First-principles data

Task: estimate the PET-MAD-S 1.6 (machine-learned potential) result for Sc3InYN5 in No. 8.
Answer: shear modulus (Hill average) 125.0 GPa, Young's modulus (Hill average) 303.4 GPa, highest zone-centre vibration of the computed cell 606.4 cm⁻¹, energy of mixing from Y2Sc3N5 and In2Sc3N5 in the C2/m structure -10.03 meV/atom, Poisson's ratio (Hill average) 0.213 and longitudinal speed of sound in a polycrystal 7.877 km/s

Q: What does PET-MAD-S 1.6 (machine-learned potential) give for Hf2ZrMoPb2 in Immm (remark: doubtful: it relaxed to a cell whose proportions differ from the given one's by over 8%)?
A: The shear modulus (Hill average) is 39.30 GPa and the Young's modulus (Hill average) is 104.6 GPa.

Task: estimate the EAM (force field) result for W3Ta in No. 166.
Answer: shear modulus (Hill average) 131.2 GPa, Young's modulus (Hill average) 340.4 GPa, elastic constant C11 458.2 GPa, elastic constant C12 193.1 GPa, elastic constant C13 185.5 GPa and elastic constant C33 470.9 GPa

Task: estimate the DFT-PBEsol result for TiSnS4 in Imma.
Answer: shear modulus (Hill average) 25.65 GPa, Young's modulus (Hill average) 63.99 GPa, Poisson's ratio (Hill average) 0.247, longitudinal speed of sound in a polycrystal 4.454 km/s, transverse speed of sound in a polycrystal 2.581 km/s and elastic Debye temperature 308.2 K